Computed values

Within PET-OMAD-S (machine-learned potential), In5As3Sb2 [R3m] is found to have an elastic stiffness constant C44 of 18.67 GPa, a VRH Poisson's ratio of 0.299, a hardness (Vickers, empirical estimate) of 3.238 GPa, a speed of sound (longitudinal, polycrystalline) of 3.648 km/s, a polycrystalline transverse sound velocity of 1.951 km/s and a θ_D^el of 207.2 K.